With ωB97X-D3(BJ), we obtain for gaseous ZnEt(OH) (name: ethyl(hydroxo)zinc) a net Hirshfeld charge on the Zn atom of 0.54 e, a total Hirshfeld charge of the C₂H₅ ligand of -0.20 e and an OH group charge (Hirshfeld) of -0.34 e.

With ωB97X-D3(BJ), we obtain for gaseous ZnCl(iPr-amd)⁺ (doublet, cation of: chloro(N,N'-diisopropylacetamidinato)zinc) a net Hirshfeld charge on the Zn atom of 0.57 e, a net Hirshfeld charge on the Cl atom of -0.26 e, a Hirshfeld charge on the N,N'-diisopropylacetamidinato ligand of 0.69 e, an integrated spin density on the Zn atom (Hirshfeld partitioning) of 0.01, an integrated spin density on the Cl atom (Hirshfeld partitioning) of 0.00 and a Hirshfeld spin population on the N,N'-diisopropylacetamidinato ligand of 0.99.